DFT results

1. ζ-niobia, substitutional magnesium on the niobium site: DD-RSH-CAM zero-phonon line for electron capture in charge state -2 2.69 eV, relaxation energy for electron capture in charge state -2 2.12 eV, average phonon energy for electron capture in charge state -2 56 meV, HR factor S, lower limit (e⁻ capture, charge state -2) 37.5, classical NMP barrier (e⁻ capture, initial charge state -2) 0.04 eV
2. gallium(III) arsenide (GaAs), substitutional carbon on the gallium site: DFT-HSE06 (remark: this method missed its lab check on levels) zero-phonon line energy E_ZPL for capture of a hole by the defect with charge 0 1.06 eV, dFC (hole capture, initial charge state 0) 0.18 eV, mean phonon energy Eph for capture of a hole by the 0 charge state 26 meV, lower bound on the Huang–Rhys factor S for hole capture in charge state 0 6.9, classical barrier ΔEb for non-radiative hole capture in the 0 charge state 1.07 eV, luminescence peak if a centre of charge 0 captures a hole radiatively 0.88 eV